{"compound": "purple gold", "space_group": "#225", "system": "P bound to the Au vacancy, P coordination: 8 Al, incl. E_f(V_Au) vs. elemental Au, P source: P2 gas", "method": "PBEsol on rescaled r2SCAN geometries", "remark": "not checked against measurements", "heat of solution without zero-point correction [eV]": -0.07, "energy of dissolution (r2SCAN ZPVE included) [eV]": -0.06}
{"compound": "glassy LaAlO3", "system": "one Ar atom, site of lowest insertion energy in one supercell, nearest atom of the unperturbed glass 2.21 Å from its center, tightest contact Ar–O 2.76 Å", "method": "rev-vdW-DF2 on r2SCAN+rVV10 geometries", "remark": "not checked against measurements; a learned potential made the glass; bonds of the glass change", "ΔE_sol (free gas → dissolved state, negative if exothermic) [eV]": 1.23}
{"compound": "Ir interstitial in a-SiBCN with 8% H", "system": "q = +1, midgap Fermi level, mean over the most stable site in each supercell", "method": "r2SCAN+rVV10 on r2SCAN geometries", "remark": "not checked against measurements; the glass is a bond-switching model; the guest binds to a flaw of the glass in some cells; an electronic state is unsure; the glass settled further in some cells", "insertion energy relative to bulk Ir [eV]": 0.43, "solution energy relative to a free Ir atom [eV]": -7.15}
{"compound": "Ni2Al3", "space_group": "#164", "system": "Sc-on-Ni substitution, Δμi ≤ 0 and vacancy E_f ≥ 0 as the only bounds on the rich limits, no limits from other compounds", "method": "RPBE on r2SCAN geometries", "remark": "not checked against measurements; may not be converged with the cell's size", "solution energy of Sc under Ni-rich conditions, relative to bulk Sc [eV]": 3.11, "solution energy of Sc under Al-rich conditions, relative to bulk Sc [eV]": 1.62}